bare W(110), MoCl5 adsorbed on a full inhibitor layer of acetylacetone (enol) (bound by Hacac → C5H7O2* + ½ H2; 2.7 per nm²), less one molecule per cell,, 1.48 nm² cell by r2SCAN+rVV10 (remark: not checked against measurements) → molecular adsorption energy (negative if bound) -6.77 eV
amorphous Si3N4 with 4.3 NH2 and 4.3 NH per nm², H2 adsorbed on a full inhibitor layer of HCOOH (bound by HCOOH + NH2* → CHO2* + NH3; 4.3 per nm²), 1.16 nm² cell by HSE06-D3(BJ)//r2SCAN+rVV10 (remark: r2SCAN+rVV10 missed its lab check on layers' densities and losses; one patch of a glass that a learned potential made; the slab has a lower form) → molecular adsorption energy (negative if bound) -0.12 eV
amorphous HfO2 with 6.7 OH/nm², HfCl4 adsorbed on a full inhibitor layer of butylamine (bound by BuNH2 + OH* → C4H10N* + H2O; 4.2 per nm²), less one molecule per cell,, simulation cell cross-section 1.19 nm² by r2SCAN+rVV10 (remark: not checked against measurements; includes a rearrangement of the surface; one patch of a glass that a learned potential made) → molecular adsorption energy (negative if bound) -2.02 eV
amorphous SiO2 with 4.1 OH/nm², HfCl4 adsorbed on a full inhibitor layer of bis(dimethylamino)dimethylsilane (bound by SiMe2(NMe2)2 + H* → SiC4H12N* + C2H7N; 2.1 per nm²), simulation cell cross-section 1.45 nm² by rev-vdW-DF2//r2SCAN+rVV10 (remark: not checked against measurements; one patch of a glass that a learned potential made; the slab has a lower form) → molecular adsorption energy (negative if bound) -0.74 eV
bare Ru(0001) surface, RuO4 adsorbed on a full inhibitor layer of benzotriazole (bound by benzotriazole → C6H5N3*; 1.9 per nm²), simulation cell cross-section 1.57 nm² by r2SCAN+rVV10 (remark: not checked against measurements) → molecular adsorption energy (negative if bound) -3.82 eV
amorphous Al2O3 with 7.2 OH per nm², Mo(CO)6 adsorbed on a full inhibitor layer of pyridine (bound by pyridine → pyridine*; 0.9 per nm²), 1.11 nm² cell by optB88-vdW//r2SCAN+rVV10 (remark: not checked against measurements; one patch of a glass that a learned potential made; the slab has a lower form) → molecular adsorption energy (negative if bound) -1.03 eV
bare TiN(100) slab, butyl(dimethylamino)dimethylsilane adsorbed, simulation cell cross-section 1.16 nm² by optB88-vdW//r2SCAN+rVV10 (remark: not checked against measurements; crowded by its periodic images) → molecular adsorption energy (negative if bound) -1.51 eV
bare Mo(110) surface, MoO2Cl2 adsorbed on a full inhibitor layer of bis(dimethylamino)dimethylsilane (bound by SiMe2(NMe2)2 → SiC6H17N2* + ½ H2; 2.0 per nm²), simulation cell cross-section 1.54 nm² by rev-vdW-DF2//r2SCAN+rVV10 (remark: not checked against measurements; the adsorbed precursor is ionized, so this holds only at about one per cell) → molecular adsorption energy (negative if bound) -1.16 eV
bare Cu(111) surface, pentakis(dimethylamido)tantalum adsorbed on a full inhibitor layer of acetylacetone (enol) (bound by Hacac → C5H7O2* + ½ H2; 2.7 per nm²), less one molecule per cell,, simulation cell cross-section 1.48 nm² by r2SCAN+rVV10 (remark: not checked against measurements) → molecular adsorption energy (negative if bound) -1.05 eV